Calculated properties

r²SCAN predicts that a neutral Sc vacancy (V_Sc) (site 2 of 3) in Sc3In2AlN6 (scandium indium aluminum nitride) (P4mm) (supercell of 48 atoms) has an average nearest-neighbor outward relaxation at the defect site of 0.150 Å and a max. displacement of host atoms of 0.234 Å.

PBEsol predicts that a neutral Te vacancy in ZnTe (P6222) (24-atom cell) has an average nearest-neighbor outward relaxation at the defect site of 0.022 Å and a max. displacement of host atoms of 1.639 Å.

PBEsol gives a neutral O vacancy (V_O) (site 2 of 3) in Na4SnO3 (sodium tin oxide) (P1) (supercell of 32 atoms) an average nearest-neighbor outward relaxation at the defect site of 0.086 Å and a max. displacement of host atoms of 0.206 Å.

PBEsol predicts that a neutral Te-on-Sb antisite (Te_Sb) (next to 2 Se and 4 Te) in Sb4Se3Te3 (P-1) (supercell of 30 atoms) has an average nearest-neighbor outward relaxation at the defect site of 0.032 Å and a max. displacement of host atoms of 0.113 Å.

PBE gives a neutral N vacancy (site 6 of 8) in In2GaAlN4 (Cm) (32-atom cell) an average nearest-neighbor outward relaxation at the defect site of 0.061 Å and a max. displacement of host atoms of 0.398 Å.

PBEsol predicts that a neutral Si vacancy (V_Si) (next to 4 Ni) in CoNi3Si8 (cobalt nickel silicide) (Cmmm) (supercell of 24 atoms) has an average nearest-neighbor outward relaxation at the defect site of 0.033 Å and a max. displacement of host atoms of 0.060 Å.

PBE predicts that a neutral In vacancy (V_In) in InGaAl2O6 (indium gallium aluminum oxide) (R3) (supercell of 40 atoms) has an average nearest-neighbor outward relaxation at the defect site of 0.097 Å and a max. displacement of host atoms of 0.415 Å.

PBEsol gives a neutral Mo vacancy (V_Mo) (next to 8 Al and 2 Ni) in intermetallic Mo2CuNiAl8 (P4/mmm) (supercell of 24 atoms) an average nearest-neighbor outward relaxation at the defect site of -0.051 Å and a max. displacement of host atoms of 0.056 Å.

r²SCAN predicts that a neutral W vacancy (V_W) (next to 8 W) in intermetallic NbW4 (I4/mmm) (supercell of 25 atoms) has an average nearest-neighbor outward relaxation at the defect site of -0.036 Å and a max. displacement of host atoms of 0.043 Å.

PBE predicts that a neutral As vacancy (V_As) (site 1 of 2) in Al4As2PSb (Pm) (supercell of 32 atoms) has an average nearest-neighbor outward relaxation at the defect site of -0.203 Å and a max. displacement of host atoms of 0.540 Å.

PBE gives a neutral Mo vacancy (V_Mo) (site 1 of 2) in WMoN2 (tungsten molybdenum nitride) (P3m1) (supercell of 32 atoms) an average nearest-neighbor outward relaxation at the defect site of -0.011 Å and a max. displacement of host atoms of 0.139 Å.

PBE+D3(BJ) predicts that a neutral Sn-on-S antisite (Sn_S) (site 1 of 2) in PtSnS2Se2 (P3m1) (supercell of 24 atoms) has an average nearest-neighbor outward relaxation at the defect site of 0.046 Å and a max. displacement of host atoms of 0.154 Å.

PBEsol predicts that a neutral Sb-on-Mn antisite (Sb_Mn) (site 2 of 2) in Mn2BiSbO6 (R3) (supercell of 30 atoms) has an average nearest-neighbor outward relaxation at the defect site of 0.000 Å and a max. displacement of host atoms of 0.294 Å.

PBEsol gives a neutral Hf-on-Ti antisite (Hf_Ti) in Hf3TiC4 (hafnium titanium carbide) (C2/m) (supercell of 32 atoms) an average nearest-neighbor outward relaxation at the defect site of 0.042 Å and a max. displacement of host atoms of 0.044 Å.

PBE predicts that a neutral Ga-on-Al antisite (Ga_Al) in GaAlSb2 (gallium aluminum antimonide) (R3m) (supercell of 28 atoms) has an average nearest-neighbor outward relaxation at the defect site of -0.004 Å and a max. displacement of host atoms of 0.004 Å.

r²SCAN predicts that a neutral Si vacancy (V_Si) in β-MoSi2 (supercell of 27 atoms) has an average nearest-neighbor outward relaxation at the defect site of -0.040 Å and a max. displacement of host atoms of 0.172 Å.

PBEsol predicts that a neutral Ge vacancy (V_Ge) (site 2 of 2) in ZnMgGe2Sb4 (I-4) (supercell of 32 atoms) has an average nearest-neighbor outward relaxation at the defect site of -0.588 Å and a max. displacement of host atoms of 0.625 Å.

PBE gives a neutral Ta vacancy (V_Ta) (site 1 of 2) in HfTa4C5 (hafnium tantalum carbide) (Immm) (supercell of 30 atoms) an average nearest-neighbor outward relaxation at the defect site of 0.044 Å and a max. displacement of host atoms of 0.081 Å.

r²SCAN gives a neutral Pb-on-S antisite (Pb_S) (5-fold site) in PbSnS2 (lead tin sulfide) (Amm2) (supercell of 24 atoms) an average nearest-neighbor outward relaxation at the defect site of 0.070 Å and a max. displacement of host atoms of 0.174 Å.

PBEsol predicts that a neutral O vacancy (V_O) (site 4 of 4) in BaPbZr2O6 (barium lead zirconium oxide) (Amm2) (supercell of 30 atoms) has an average nearest-neighbor outward relaxation at the defect site of 0.198 Å and a max. displacement of host atoms of 0.881 Å.

PBEsol predicts that a neutral Cu vacancy in Hf2CoCu (P4/mmm) (32-atom cell) has an average nearest-neighbor outward relaxation at the defect site of -0.062 Å and a max. displacement of host atoms of 0.062 Å.

r2SCAN+D3(BJ) gives a neutral Zr vacancy (V_Zr) (site 2 of 3) in PtZr3S4Te4 (Pm) (supercell of 24 atoms) an average nearest-neighbor outward relaxation at the defect site of -0.166 Å and a max. displacement of host atoms of 2.155 Å.

PBE gives a neutral Co vacancy (V_Co) in MnCoF4 (manganese cobalt fluoride) (Cmm2) (supercell of 24 atoms) an average nearest-neighbor outward relaxation at the defect site of 0.255 Å and a max. displacement of host atoms of 0.348 Å.

PBEsol predicts that a neutral S-on-Sn antisite (S_Sn) (next to 5 S and 1 Se) in Sn4S7Se (R3m) (supercell of 24 atoms) has an average nearest-neighbor outward relaxation at the defect site of -0.095 Å and a max. displacement of host atoms of 0.169 Å.